crystal & space group & system & method & remark & result \\
\hline
OH⁺ + WF$_4$ + 2e⁻ fragmentation channel of gas-phase WF$_4$(OH) under electron impact & - & - & r²SCAN-D4//ωB97X-D3(BJ) & not checked against measurements & thermochemical threshold energy at 0 K 17.12 eV \\
hydrogen-terminated silicon (110) with one Si-H bond per top-layer atom & - & etch step (*Si)(*SiH)2SiH + H2(g) → (*SiH)2SiH2 + *SiH (H2 breaking the Si-Si back bond), computational cell spanning 1.25 nm² in the surface plane & r²SCAN+rVV10 & this method missed its lab check on barriers & activation barrier (from the adsorbed state) 2.74 eV; transition-state energy (relative to the separated reactants) 2.72 eV; reverse barrier 2.30 eV \\
the aqueous cleavage of the Si-O bond of Si(CH3)3-OSiH3 (a cluster model of a low-k organosilicate) by OH⁻ & - & 3 further explicit waters, etchant at 1 mol/L, associative path & DLPNO-CCSD(T)/CBS//B3LYP-D4 plus ωB97M-V/SMD solvation & this method missed its lab check & Gibbs energy barrier at 25 °C (largest rise from the reactants or any minimum reached first) 76.5 kJ/mol; log10 of the Eyring rate per bond in s⁻¹ (25 °C, 1 mol/L of etchant) -0.6 \\
HF-induced splitting of Si(NH$_2$)$_3$-NHBH$_2$ (SiBN model cluster) at its Si–N bond under aqueous conditions & - & 3 extra explicit H2O, [etchant] = 1 M, associative pathway & ωB97M-V/SMD//B3LYP-D4 & this method missed its lab check & Gibbs energy of the product complex relative to the separated reactants (25 °C) -89.5 kJ/mol \\
ring-closed C(CH(CH$_3$)$_2$)CH$_2$CH$_2$CH(CH$_3$)CHCH adsorbed on ruthenium (10$\bar{1}$1) & - & - & optB88-vdW//rev-vdW-DF2 & the same calculation in rev-vdW-DF2 missed its lab check & formation energy (against CH4(g) and H2(g)) 5.74 eV \\
the gas-phase ion-pair formation e⁻ + SiH(vinyl) → SiH⁺ + C2H3⁻ + e⁻ & - & - & CCSD(T)//ωB97X-D3(BJ) & not checked against measurements & thermochemical threshold energy at 0 K 10.85 eV \\
O vacancy in the interfacial region of orthorhombic Hf$_{0.5}$Zr$_{0.5}$O$_2$(100) on amorphous SiO$_2$ & - & 0.6 Å from interface 1 in a-SiO$_2$, coordinated by 1 Hf and 1 Si & TASK & one site in one model; shallow levels aren't counted; includes a wider rearrangement of the stack & stable charge with the Fermi level at the VBM of orthorhombic Hf0.5Zr0.5O2 2 e; stable charge with the Fermi level at the CBM of orthorhombic Hf0.5Zr0.5O2 0.00 e \\
gas-phase ion-pair formation e⁻ + Ta(NtBu)(NEtMe)2 → Ta(NEtMe)2⁺ (rearranged) + NtBu⁻ + e⁻ & - & - & B2GP-PLYP-D3(BJ)//ωB97X-D3(BJ) & not checked against measurements; a ground state's spin is unsure & thermochemical threshold energy at 0 K 11.37 eV \\
hydroxylated cubic bixbyite Y$_2$O$_3$(111) (3.1 bridging OH/nm²) & - & surface Y atom (bonded to 5 O; 1.2 Å below the surface's top heavy atom; one of 3 alike) & r²SCAN ΔSCF on r²SCAN+rVV10 geometries & its lab check passed, but had no case like this; its calibration, in a metal, may not carry over; less sure for a transition metal in a compound & core-level Y 3d5/2 binding energy (from the vacuum level, calibrated to one measured line) 160.03 eV \\
amorphous gallium-zinc oxide (1:2 Ga:Zn) & - & Zn atom (neighbours O at 1.90, 1.96 and 2.02 Å; nearest metal Zn at 2.79 Å; 1.71 Å from the defect) with the most spin in its sphere at an O vacancy (charge +1; the missing O was bonded to 4 Zn; nearest metals Zn at 1.7 Å, Zn at 2.1 Å, Zn at 2.1 Å, Zn at 2.6 Å and Zn at 3.2 Å) & HSE06 on r²SCAN geometries & a learned potential made the glass; this form is never the stable one in HSE06 & net s spin on the atom (in its PAW sphere) 0.073 electrons; net p spin on the atom (in its PAW sphere) 0.061 electrons; net d spin on the atom (in its PAW sphere) 0.002 electrons \\
amorphous SiO$_2$ with 4.1 OH per 100 Å² of surface & - & Si2Cl6 adsorbed, cell footprint 1.45 nm² & ωB97M-V//r²SCAN+rVV10 & not checked against measurements; one patch of a glass that a learned potential made; the slab has a lower form & molecular adsorption energy (negative if bound) -0.84 eV \\
a-InGaZnO$_4$ cooled at a rate of 3 × 10¹² K/s & - & Zn atom (bonded to 4 O; 3.34 Å from the defect) at interstitial H (charge -1; as a hydroxyl; nearest metals Ga at 2.5 Å, Zn at 2.5 Å, In at 2.6 Å, In at 2.6 Å and Zn at 3.3 Å) & DFT (r2SCAN) & not checked against measurements; a learned potential made the glass; it may ionize in a larger cell; metals trap two of the electrons, and in HSE06 such forms are almost never as stable as charge +1; without the cell's charged background, about 0.2 eV higher per unit of positive charge; with the core hole its sign may differ & initial-state Zn 1s binding-energy shift (relative to its element's mean in the defect-free film) -0.11 eV; initial-state Zn 1s binding-energy shift (relative to the same atom without the defect) 0.06 eV \\
Al-substituted Σ5 (210)[001] STGB (Ru site) of CsCl-type RuAl & - & solute coverage 2.51 atoms/nm² & DFT (r2SCAN) & - & shortest Al-Ru distance 2.45 Å; shortest Al-Al distance 2.58 Å; expansion normal to the boundary, relative to the clean one -0.02 Å \\
Co impurity at the Σ9 (114)[1$\bar{1}$0] symmetric tilt grain boundary in face-centered cubic Cu & - & 1.08 nm² per solute atom & RPBE & only its sign in r2SCAN was checked against measurements & Rice-Wang change in the work of separation per solute atom (negative if embrittling) (solute at its most stable site on either fracture surface) 0.13 eV \\
hexagonal lanthanum(III) oxide & P$\bar{3}$m1, no. 164 & Zn substituting for La (ZnLa), N↑ − N↓ equivalent to 0 μB at q = -1 and 1 μB at q = -2 & DFT (r2SCAN) & one charge is never the lowest (negative U); one vibration describes it poorly; from an extrapolated curve; such barriers missed their lab check, and real ones can be far lower & classical capture barrier from the configuration-coordinate curves (electron capture at charge -1) 0.32 eV; Marcus capture barrier (electron capture at charge -1) 0.29 eV \\
AlN, layered hexagonal, buckling suppressed by constraint, Gd dopant on 33.3% of cation sites & - & epitaxial constraint: wurtzite-phase (0001), biaxial strain 0%, single quasirandom configuration, Al$_{32}$Gd$_{16}$N$_{48}$ & r²SCAN+rVV10 & not checked against measurements & energy relative to the wurtzite film 375.9 meV per formula unit \\